DFT results

## ZrMnGe (Pnma)
r2SCAN results
energy given off on taking up N2: 4.19 eV per molecule
mass that the first step takes up as N2: 5.1 %